Simulation summary

DFT-r2SCAN run on Ge₅Si₃ (R3m), neutral interstitial germanium, 32-atom supercell, Si-rich conditions (remark: doubtful: it includes the strain energy of another functional's geometry) finished: defect formation energy = 4.06 eV
DFT (LDA) run on VSnS4 (P2/m), sheet, 1 layer finished: electron work function = 6.05 eV
PBE+D3 run on indium aluminum oxide InAlO₃ (R3m) (remark: doubtful) finished: hole effective mass (harmonic mean over directions) = 1.513 m₀
PET-OMat-S (machine-learned potential) run on magnesium mercury zinc telluride Mg₂Hg₂ZnTe₅ (Cm), (010) surface, 6.8 Å thick finished: γ_surf = 0.22 J m-2
DFT-PBEsol run on B2 cobalt monoaluminide (Pm3̄m), (110) surface, 12.0 Å thick finished: density of states within about 0.2 eV of the Fermi energy = 0.506 states/eV per atom
DFT (LDA) run on α-NaFeO2-type SrHfN2 (R-3m), (11-20) surface, 9.9 Å film finished: IP = 2.89 eV
DFT-r2SCAN run on epsilon-copper(I) antimonide (Pmmn), (100) surface, 6.4 Å thick finished: computed band gap Eg = 0.00 eV
DFT-PBEsol run on Si₂CGe (P3m1) finished: density of states within about 0.4 eV of the Fermi energy = 0.221 states/eV per atom
DFT (LDA) run on CoPtGeSi (Pmc2₁), (010) surface, 6.0 Å thick finished: electron work function = 4.93 eV
PET-MAD-S 1.6+D3(BJ) (machine-learned potential) run on Al₂AsP (P4̄m2) finished: atomic volume = 21.4 Å^3/atom
SevenNet-0 (machine-learned potential) run on MoGeSi (I4mm), manganese-on-molybdenum substitution, sublattice concentration 1/9 finished: substitutional energy = 1.12 eV
DFT-PBE run on ZrTi3O8 (Cmmm), (010) surface, 9.8 Å film finished: electron affinity χ = 5.36 eV
DFT-PBEsol run on Cd₅S₂SeTe₂ (R3m) finished: minimum optical phonon frequency ω_min at the Γ point (imaginary modes negative) = 19.73 cm-1
DFT-PBE run on orthorhombic platinum monosilicide, (010) surface, 9.0 Å thick (remark: doubtful: it includes the strain energy of another functional's geometry) finished: γ_surf = 1.45 J m-2
DFT-PBE run on cerium lanthanum aluminum silicide CeLaAl₂Si₂ (Imm2) finished: atomic volume = 22.3 Å^3/atom
PBE+D4 run on strontium disilicide (Pnma), neutral vacant strontium site (9-fold site), 24-atom host supercell (remark: doubtful: the moment doesn't fit the electron count, so bands are partly filled on this k-mesh) finished: net spin magnetization integrated over the cell = 0.702 Bohr magnetons, largest on-site spin moment = 0.173 Bohr magnetons
SevenNet-l3i5 (machine-learned potential) run on GaScAl2O6 (R3) finished: compression modulus = 200 GPa
DFT-PBEsol run on Li2BaMgP2O8 (P-3) finished: lattice constant a = 5.042 angstrom, c = 7.060 angstrom, crystallographic density Dx = 3.905 g/cm^3, average nearest-neighbor distance ⟨dNN⟩ = 1.741 angstrom, average distance between P and its 4 nearest neighbours = 1.553 angstrom
rev-vdW-DF2 run on BP (P63/mmc) finished: lattice constant a = 3.210 angstrom, c = 7.131 angstrom, crystallographic density Dx = 2.180 g/cm^3, average nearest-neighbor distance ⟨dNN⟩ = 1.853 angstrom, mean interlayer d-spacing = 3.566 angstrom; vs experiment: BP (sphalerite, F-43m): density = 2.97 g/cm³ (theoretical (X-ray) density)
TPSS run on CdInAlO4 (R3m) finished: CBM effective mass = 0.21 m₀
DFT-PBE run on Mg₄SiGe (R3̄m) finished: formation enthalpy = -0.21 eV per atom
vdW-DF-cx run on intermetallic K₂BiPb₃ (R3̄m) (remark: doubtful: the k-mesh, or the interpolation on it, may be too coarse) finished: formation enthalpy = -0.29 eV per atom
SevenNet-l3i5 (machine-learned potential) run on La3LuO6 (Cm) finished: atomic volume = 16.0 Å^3/atom
DFT (LDA) run on cadmium mercury iodide CdHgI₄ (P4̄m2), neutral mercury on the cadmium site, 24-atom host supercell finished: computed widest gap in the density of states around EF = 1.107 eV, computed highest occupied to lowest unoccupied eigenvalue gap = 1.107 eV